| Compound | Space group | System | Functional | Remark | Result |
|---|---|---|---|---|---|
| Ta4VWMn2 | P4/mmm | +1% biaxial strain in the (001) plane | r2SCAN meta-GGA | - | volume 15.5 Å³/atom |
| TiTa$_{2}$Si$_{2}$C$_{5}$ | #156 | - | r2SCAN meta-GGA | - | lattice constant a 3.241 Å; lattice constant c 13.63 Å; density 7.042 g/cm³; mean distance to the nearest neighbour 1.977 Å; shortest distance from Ta to its first shell of neighbours 2.035 Å; longest distance from Ta to its first shell of neighbours 2.090 Å |
| InBP2 | P3m1 | -0.75% biaxial strain in the (0001) plane | r2SCAN meta-GGA | - | volume 17.9 Å³/atom |
| HCl | #62 | under 6 GPa pressure | DFT-LDA | - | mean electron effective mass 0.51 m_e |
| PtSnNbSe$_{6}$ | #146 | under 1 GPa pressure | r2SCAN+rVV10 | - | calculated band gap 0.00 eV |
| β-MoSi$_{2}$ | - | -3% axial strain in the [0001] direction | r2SCAN meta-GGA | doubtful: the gap is so narrow that the bands may be crossed or inverted | calculated smallest direct gap 0.562 eV |
| Cd2SeTe | - | sheet | DFT (PBEsol) | - | work function 4.72 eV |
| Ga$_{5}$Co$_{2}$Ru$_{3}$ | #166 | - | DFT (PBEsol) | - | volume 12.7 Å³/atom |
| Hf3NbCu4 | P4/mmm | - | MACE-MPA-0 (machine-learned potential) | without LO-TO splitting | highest zone-center phonon frequency 153 cm-1 |
| CsLiTeBr4Cl2 | C2 | at 2 GPa | GLLB-SC | - | calculated smallest direct gap 4.101 eV |
| Pt$_{2}$RhMo$_{3}$ | #156 | - | HSE06 hybrid DFT | - | volume 15.1 Å³/atom |
| SnPb$_{2}$SrTe$_{4}$ | #123 | - | r2SCAN meta-GGA | - | formation energy -0.81 eV/atom |